Crystal; Space group; Case; Theory; Remark; ω_max(Γ) [cm^-1]
Ce4CuIn3; P4/mmm; -; PET-OMat-S (machine-learned potential); without LO-TO splitting; 141
Ru7Ir3; P-6m2; -; PET-OMat-S (machine-learned potential); without LO-TO splitting; 260
C6H6Ga2F2O4; P-1; -; rVV10; without LO-TO splitting; 3334
Ir5Al7; P3m1; -; SevenNet-0 (machine-learned potential); without LO-TO splitting; 528
VWFe4; F-43m; -; PET-OMat-S (machine-learned potential); without LO-TO splitting; 390
Mg2CdS2Te; Cmc21; -; PET-OMat-S (machine-learned potential); without LO-TO splitting; 327
Rb2MgZnF6; Fm-3m; -; DFT (PBEsol); without LO-TO splitting; 476
SrRh2O6; P-31m; -; hybrid DFT (HSE06); "doubtful; without LO-TO splitting"; 872
Co6IrGe4; P3m1; -; SevenNet-0 (machine-learned potential); without LO-TO splitting; 276
Ir3Si; Fm-3m; -; DFT (PBEsol); without LO-TO splitting; 175
Ru5InAl4; P4/mmm; -; DFT (PBEsol); without LO-TO splitting; 341
LaCuGe; P-6m2; ε_biax = +0.75% in the (0001) plane; MACE-MPA-0 (machine-learned potential); without LO-TO splitting; 174